Simulation summary

Task: estimate the DFT-LDA result for Ti$_2$Ru$_2$IrRhAl$_2$ (I4mm, No. 107).
Answer: density of electronic states g(E) within roughly 0.4 eV on either side of the Fermi level 0.321 states/eV per atom